Computed values

At the PBE+D3(BJ) level, trigonal In4 S1 Se1 Te2 (No. 156) (-4.5% biaxial strain in the (0001) plane) shows an out-of-plane strain ε⊥ for the (0001) orientation of 2.791 %.

According to DFT (PBE), EuAg5 (P6/mmm) (+0.5% biaxial strain in the (0001) plane) has an out-of-plane strain ε⊥ for the (0001) orientation of -0.416 %.

At the r2SCAN meta-GGA level, trigonal Au3 Pd1 Sn1 (No. 156) (-2.25% biaxial strain in the (0001) plane) shows an out-of-plane strain ε⊥ for the (0001) orientation of 3.205 %.

At the DFT (PBE) level, MgZn5O6 (P3m1) (+1% biaxial strain in the (0001) plane) shows an out-of-plane strain ε⊥ for the (0001) orientation of -0.962 %.